DFT results

An O atom (bonded to 2 Ga and 1 Zn; 1.80 Å from the defect) at interstitial H (charge -1; as a hydroxyl; nearest metals Zn at 2.5 Å, Zn at 2.5 Å, In at 2.6 Å, Ga at 2.7 Å and Ga at 2.9 Å) in low-density amorphous InGaZnO4 (5.53 g/cm³) was studied in DFT-r2SCAN (remark: not checked against measurements; a learned potential made the glass; metals trap two of the electrons, and in HSE06 such forms are almost never as stable as charge +1; without the cell's charged background, about 0.2 eV higher per unit of positive charge; with the core hole its sign may differ), where its initial-state O 1s binding energy relative to the average for oxygen in the defect-free film equals 0.55 eV and its ΔEB(O 1s, initial state) with respect to the same site in the defect-free cell equals 0.27 eV.